DFT results

Crystal, Space group, System, Theory, Result
BaO4IBr, Aea2, -, r2SCAN meta-GGA, conduction-band effective mass 0.82 mₑ
CdHg2SnTe4, I-4, -, MACE-MPA-0 (machine-learned potential), formation energy -0.21 eV per atom
LiFeF4, Cmmm, +1.6% strain applied along the [100] axis, r2SCAN+rVV10, atomic volume 10.7 Å³ per atom
YCu2Si, P63/mmc, -, PET-MAD-S 1.6 (machine-learned potential), lowest Γ-point phonon frequency excluding acoustic modes (imaginary reported as negative) 112.8 cm-1